## ordered La3AsTe1.5S0.5 (space group C2/m, monoclinic)
r2SCAN+rVV10 results
arsenic electric field gradient (V_zz): 0.92 ×10²¹ V/m²
asymmetry parameter of the electric field gradient at As: 0.50
magnitude of C_Q(As): 6.90 MHz
highest ν_NQR(As): 3.59 MHz
sulfur electric field gradient (V_zz): -0.59 ×10²¹ V/m²
asymmetry parameter of the electric field gradient at S: 0.20

## Sr3Cu3Si (space group C2/m)
DFT-r2SCAN results
silicon electric field gradient (V_zz): -0.90 ×10²¹ V/m²
asymmetry parameter of the electric field gradient at Si: 0.90

## LiSc(CN2)2 (space group Pbcn)
DFT-r2SCAN results
lithium electric field gradient (V_zz): 0.018 ×10²¹ V/m²
asymmetry parameter of the electric field gradient at Li: 0.01
magnitude of C_Q(Li): 0.018 MHz
highest ν_NQR(Li): 0.009 MHz
scandium electric field gradient (V_zz): 1.37 ×10²¹ V/m²
asymmetry parameter of the electric field gradient at Sc: 0.28

## NaCe2(PO4)3 (space group Cc, monoclinic)
DFT-r2SCAN results
sodium electric field gradient (V_zz): 1.01 ×10²¹ V/m²
asymmetry parameter of the electric field gradient at Na: 0.47
magnitude of C_Q(Na): 2.54 MHz
highest ν_NQR(Na): 1.31 MHz